Simulation summary

| Formula | System | Theory | Remark | Result |
|---|---|---|---|---|
| Ti on the Al sublattice at the Σ5 (210)[001] symmetric tilt GB of Cu3Au-type Al3Sc | substitutional at an Al site 2.9 Å from the GB plane, one solute per 1.12 nm² | DFT (r2SCAN) | not checked against measurements | E_seg vs. substitutional solute in bulk Al3Sc (E_seg < 0: segregation favored) -0.43 eV |
| Sc in place of Al at the Al3Sc(111) / TaN(0001) (WC-type, Ta-terminated) coincidence interface | single antisite per 0.87 nm², domain-matched 1:4 in surface cells, rotated 0°, residual strain of -1.6% and -1.6% in the TaN | RPBE | not checked against measurements; an idealized interface, with no sites tried inside the TaN | solute binding energy at the most stable site relative to a substitutional site in bulk Al3Sc, negative if bound 0.16 eV |